Calculated properties

## Bi_1 on clean GaN(10-10)
r2SCAN+rVV10 results
remark: this method missed its lab check on metal adatoms
adsorption energy from the free atom (negative if bound): -2.099 eV

## *CH3CNCH2 → *CH3CNCH + *H on the Co/Si-terminated CoSi2(110) facet
RPBE//rev-vdW-DF2 results
remark: not checked against measurements
reaction energy (each species adsorbed separately): 0.40 eV

## bilayer of PtSSe (S-Pt-Se from the bottom) sliding from AbC AbC to AbC BcA stacking, stacking sequence read from the bottom up, capital letters denote anions
LDA results
remark: not checked against measurements
peak interlayer shear stress (out of AbC AbC stacking): 2246 MPa

## Cu (Fm-3m), ordered alloy with Nb on 1 of 16 Cu sites, neutral Cu15Nb cell of symmetry Im-3m, in tension along [110], other stresses relaxed
RPBE results
true tensile stress (at 10% tensile strain): 2.75 GPa

## nickel monoaluminide (Pm-3m), under (001)[100] shear, all other stress components relaxed
r2SCAN results
strain normal to the plane (at 1.4% shear strain): 0.0 %
strain normal to the plane (at 3.5% shear strain): 0.1 %
strain normal to the plane (at 7% shear strain): 0.6 %
strain normal to the plane (at 10.5% shear strain): 1.3 %
strain normal to the plane (at 14% shear strain): 2.5 %
strain normal to the plane (at 17.5% shear strain): 4.2 %

## reaction Mo((CH3)3CN)2(N(CH3)2)2(g) + 2 SiH3N(CH3)2(g) → MoSi2(s) + 2 CH3C(CH2)CH3(g) + 4 CH3NCH2(g) + 6 H2(g) + N2(g)
RPBE//rev-vdW-DF2 results
remark: this method missed its lab check, putting depositions too far uphill
electronic reaction energy: 3.59 eV
reaction free energy with each gas at 1 bar (200 °C): -4.09 eV
reaction free energy with each gas at 1 bar (300 °C): -5.44 eV
reaction free energy with each gas at 1 bar (400 °C): -6.80 eV

## ZrSiO4 (I41/amd), vacancy of Si, net spin 1 μB at charge -1 and 0 μB at charge -2, in a metastable form at charge -2
DD-r2SCAN results
remark: one charge is never the lowest (negative U); one vibration describes it poorly; such barriers missed their lab check, and real ones can be far lower
classical capture barrier from the configuration-coordinate curves (electron capture at charge -1): 0.72 eV
Marcus capture barrier (electron capture at charge -1): 0.15 eV
Marcus capture barrier (hole capture at charge -2): 0.71 eV

## Ar at the Σ17 (530)[001] symmetrical tilt grain boundary in body-centred cubic Mo, solute coverage of one atom per 0.87 nm²
r2SCAN results
remark: only its sign was checked against measurements
Rice-Wang change in the work of separation per solute atom (negative if embrittling) (solute left where the cleavage finds it): -4.93 eV
change in the work of separation per area (solute left where the cleavage finds it): -0.91 J/m²

## aluminium nitride, pair made of a substitutional lithium impurity at the aluminum site and a substitutional silicon impurity at the aluminum site (Li_Al–Si_Al), ground-state configuration in each charge state
r2SCAN results
remark: not checked against measurements
transition level above valence band (0/-1): 0.91 eV
pressure coefficient of the transition level's height above the valence band (0/-1): 0 meV/GPa
pressure coefficient of the transition level's depth below the conduction band (0/-1): 42 meV/GPa

## reaction Hf(N(CH3)2)3(NH2)* + H* → Hf(N(CH3)2)2(NH2)* + HN(CH3)2* on Hf/N-terminated HfN(100)
rev-vdW-DF2 results
remark: a much lower path may exist
Hf-N distance in the transition state (breaking bond): 2.79 Å
N-H distance in the transition state (forming bond): 1.38 Å
magnitude of the transition state's imaginary frequency (rigid slab): 1340 cm-1
net Bader charge on the adsorbate in the transition state: -0.33 e
zero-point correction to the forward barrier: 0.02 eV

## gaseous Al(SiH3)Cl, name: chloro(silyl)aluminium
binary-encounter-Bethe (BEB) theory on G0W0 levels//ωB97X-D3(BJ) results
remark: not checked against measurements
total electron-impact ionization cross section at 8 eV: 0.0102 Å²
total electron-impact ionization cross section at 10 eV: 0.399 Å²
total electron-impact ionization cross section at 12 eV: 0.931 Å²
total electron-impact ionization cross section at 15 eV: 2.91 Å²
total electron-impact ionization cross section at 20 eV: 6.09 Å²
total electron-impact ionization cross section at 30 eV: 9.79 Å²

## an SnS-type monolayer of SnGeSSe (Ge and S above, Sn and Se below), relaxed from a polar start
r2SCAN+rVV10 results
remark: not checked against measurements
Sn-S distance (Sn with 5 neighbors): 2.58 Å
shortest Sn-Se distance (Sn with 5 neighbors): 2.72 Å
longest Sn-Se distance (Sn with 5 neighbors): 3.38 Å
shortest Ge-S distance (Ge with 5 neighbors): 2.48 Å
longest Ge-S distance (Ge with 5 neighbors): 3.67 Å
Ge-Se distance (Ge with 5 neighbors): 2.53 Å

## amorphous indium-gallium oxide (2:1 In:Ga), O atom (bonded to 3 In and 1 Ga at 2.00 to 2.21 Å), non-defective cell, melt-quench realization 7
r2SCAN with semicore states results
remark: such values missed their lab check; a learned potential made the glass
quadrupole coupling C_Q of ¹⁷O: -2.70 MHz

## bare (111)-oriented rhodium surface, ordered monolayer of the phosphonic acid C6H7O3P (R-PO(OH)2 → RPO3H* + ½ H2, R = phenyl), coverage 4.6 molecules nm⁻², 2 per surface cell
rev-vdW-DF2 results
remark: not checked against measurements
reaction energy per molecule (from the uncoated surface and the gas, negative if favourable): -1.75 eV
reaction energy per area (from the uncoated surface and the gas, negative if favourable): -8.0 eV/nm²
work function of the uncoated surface: 5.46 eV

## acetic acid adsorbed on fluorinated hexagonal La2O3(0001), with 15.0 F per nm², coverage 0.83 per nm², intact
r2SCAN+rVV10 results
remark: one of several forms of this termination; the surface is metastable, as it has a lower form
shortest bond from adsorbate O to surface La: 2.52 Å
shortest hydrogen bond (O-H···F, from the adsorbate's H to the acceptor): 1.58 Å
largest change in C-O bond length on adsorption: -0.045 Å
largest change in O-H bond length on adsorption: 0.029 Å
largest change in C-C bond length on adsorption: -0.005 Å

## Ruddlesden-Popper phase Ca4Zr3O10, (001) film at +2% biaxial strain, space group Pc
DD-PBE0 on r2SCAN+rVV10 geometries results
remark: not checked against measurements; the Ruddlesden-Popper cell can't hold tilts that may lower it
theoretical band gap: 6.02 eV

## amorphous Ga2O3 (a-Ga2O3), Ga atom (bonded to 6 O; 3.47 Å from the defect) at an O vacancy holding one H (charge +1; as H on metal; the missing O was bonded to 3 Ga; nearest metals Ga at 1.6 Å, Ga at 2.8 Å, Ga at 3.0 Å, Ga at 3.1 Å and Ga at 3.3 Å)
r2SCAN results
remark: not checked against measurements; a learned potential made the glass; without the cell's charged background, about 0.2 eV higher per unit of positive charge; with the core hole its sign may differ
initial-state Ga 1s binding-energy shift (relative to its element's mean in the defect-free film): -0.59 eV
initial-state Ga 1s binding-energy shift (relative to the same atom without the defect): 0.01 eV

## amorphous In-Ga-Zn-O (In:Ga:Zn = 4:2:3), O vacancy holding two H (charge +2)
r2SCAN results
remark: not checked against measurements; a learned potential made the glass; with the core hole its sign may differ
scatter (1σ) of the initial-state O 1s binding-energy shift (among 6 sites, each averaged over the O other than a hydroxyl's within 4 Å of the defect, relative to the same atoms without it): 0.07 eV

## Mg-doped polar orthorhombic (Pca2_1) Hf0.5Zr0.5O2 with Mg on 3.12% of cation sites, compensating vacancies on 1.56% and uncompensated vacancies on 1.56% of the O sites, fully relaxed (zero stress), one Zr16Hf15MgO62 SQS realization, single ferroelectric domain, Voigt axes 1 ∥ long lattice vector and 3 ∥ P counted from fluorite
HSE06 results
remark: not checked against measurements
elastic constant C11: 322 GPa
elastic constant C22: 394 GPa
elastic constant C33: 391 GPa
elastic constant C23: 124 GPa
elastic constant C13: 91 GPa
elastic constant C12: 122 GPa

## bare tetragonal SrTiO3(001), TiO2-ended, ordered monolayer of the amine C12H27N (R-NH2 → RNH2*, R = dodecyl), coverage 3.3 molecules nm⁻², 1 per surface cell
rev-vdW-DF2 results
number of gauche bonds in the tails: 0 per cell
mean number of bonds to the surface: 1 per molecule
bond length from the molecule's N to the surface's Ti: 2.24 Å

## Si(111), with one OH on each top Si atom, band of the O-H stretch of hydrogen-bonded OH bonded to Si (2 modes per cell) at the reacting site after the step O-H* + MoO2Cl2 → O-MoO2Cl* + HCl, 1.2 nm² cell
r2SCAN+rVV10 results
remark: an idealized termination; the product may have lower forms
harmonic wavenumber of the band's lowest mode: 3582 cm-1
harmonic wavenumber of the band's highest mode: 3598 cm-1
harmonic wavenumber (as seen by a field normal to the surface): 3595 cm-1
harmonic wavenumber (as seen by a field parallel to the surface): 3587 cm-1

## hafnium zirconate (Pc), pair made of a substitutional fluorine impurity at the oxygen site and a substitutional nitrogen impurity at the oxygen site (F_O–N_O), polar orthorhombic phase, Hf and Zr in alternate (001) planes, charge +1, spin 1/2, on the O site with 1 Hf and 2 Zr at a mean 2.11 Å and the O site with 2 Hf and 1 Zr at a mean 2.11 Å, about C1 symmetry, nucleus: Zr with 6 O at 2.03 to 2.30 Å and 1 N at 2.22 Å, 2.22 Å from the atom with the most spin
DD-PBE0 on HSE06 geometries results
remark: this charge is never the stable one; the sign means little, as η is near 1
quadrupole coupling eQVzz/h of ⁹¹Zr: 16.5 MHz

## copper dialuminide (I4/mcm), tin atoms randomly occupying aluminum lattice sites, 11.9 defects per 100 lattice sites, i.e. 18% of the Al sublattice
r2SCAN on PBEsol geometries results
density of states at the Fermi level: 0.26 states/(eV atom)

## free-standing (-111) slab of monoclinic (P21/c) ZrO2 with 6 cation layers, bare slab, 2 Nd_Zr + 1 V_O per 44 Å² cell, Nd in the 2nd cation layer
one-shot HSE06 on r2SCAN+rVV10 orbitals and geometries results
remark: not checked against measurements; includes a move of the O vacancy to the surface
solution energy (taking up hexagonal Nd2O3 and giving off monoclinic ZrO2): 0.239 eV per Nd

## near-surface S out-diffusion in Nb(110), 1.6 S atoms/nm², from the lowest-energy site at a depth of 2.15–4.3 Å to the lowest-energy site within 2.15 Å below the surface
RPBE + harmonic transition-state theory on rescaled rev-vdW-DF2 geometries and vibrations results
remark: not checked against measurements
log10 of the rate constant in s⁻¹ (200 °C): -3.8
log10 of the rate constant in s⁻¹ (300 °C): -0.9
log10 of the rate constant in s⁻¹ (400 °C): 1.2

## monoclinic hafnium(IV) oxide (P2_1/c), pair made of a substitutional niobium impurity at the hafnium site and a substitutional sulfur impurity at the oxygen site (Nb_Hf–S_O), charge -1, spin 1, on the O site with 3 Hf at a mean 2.08 Å, about C1 symmetry, nucleus: Hf with 6 O at 2.03 to 2.26 Å and 1 S at 2.53 Å, 3.48 Å from the atom with the most spin
PBEsol on HSE06 geometries results
remark: hardly checked against measurements for such a metal; the isotropic part lacks core polarization
isotropic ¹⁷⁷Hf hyperfine coupling a: 16.3 MHz
axial ¹⁷⁷Hf hyperfine coupling b (A∥ = a + 2b): 0.46 MHz

## amorphous gallium-zinc oxide (2:1 Ga:Zn), O atom (bonded to 1 Ga and 3 Zn; 3.09 Å from the defect) at interstitial H (charge +1; as a hydroxyl; nearest metals Ga at 2.3 Å, Ga at 2.4 Å, Ga at 2.6 Å, Ga at 3.3 Å and Ga at 3.3 Å)
r2SCAN results
remark: such values missed their lab check; a learned potential made the glass
quadrupole coupling C_Q of ¹⁷O: -3.68 MHz
field-gradient asymmetry η: 0.25

## bare (110)-oriented tungsten surface, C atom (bonded to 3 C and Ru, and to W of the surface) of intact adsorbed (2,4-dimethylpentadienyl)(ethylcyclopentadienyl)ruthenium, surface concentration Γ = 0.88 nm⁻²
PBEsol ΔSCF on r2SCAN+rVV10 geometries results
remark: not checked against measurements; partly dissociated, with a bond stretched by over 18%
core-level C 1s binding-energy shift (relative to C bonded to 3 C and Ru in gaseous Ru(EtCp)(dmpd), 1.43, 1.43, 1.50 and 2.15 Å from its heavy neighbours, after adding the adsorbate-free surface's work function): -0.34 eV

## Si vacancy with added 4 H near the interface of pseudomorphic Si0.75Ge0.25 on Si(001), d_int = 3.4 Å (in Si0.75Ge0.25, from interface #1)
r2SCAN results
remark: one site in one model; this method missed its lab check
Si-H bond length (charge state 0): 1.469 Å
harmonic Si-H stretch wavenumber (charge state 0): 2299 cm-1
anharmonic Si-H stretch wavenumber (charge state 0): 2227 cm-1
harmonic Si-D stretch wavenumber (charge state 0): 1654 cm-1
anharmonic Si-D stretch wavenumber (charge state 0): 1617 cm-1

## tantalum disilicide (P6_222), C40-type, [2-1-10] tensile loading, transverse and shear stresses relaxed
PBEsol results
remark: not checked against measurements
engineering tensile strain at the peak stress: 17.5 %

## palladium (111) surface, bare before adsorption, with 15.3 × 10¹⁴ O atoms/cm² adsorbed, in-plane supercell area: 0.79 nm2
r2SCAN+rVV10 results
remark: a rebuilt layer, which a real surface needn't reach; its electronic state is in doubt; r2SCAN+rVV10's magnetism here may be an artefact
mean Bader charge (added O bonded to 4 Pd, with at least one of those over 0.6 Å above it): -0.89 e
mean O-Pd bond length (added O bonded to 4 Pd, with at least one of those over 0.6 Å above it): 2.000 Å

## zinc-blende GaAs (F-43m), Sn on Ga's site next to a vacancy of Ga, net spin 1 μB at charge -1 and 0 μB at charge -2
DD-r2SCAN results
remark: from an extrapolated curve; such barriers missed their lab check, and real ones can be far lower
classical capture barrier from the configuration-coordinate curves (electron capture at charge -1): 0.25 eV
Marcus capture barrier (electron capture at charge -1): 0.60 eV
Marcus capture barrier (hole capture at charge -2): 0.19 eV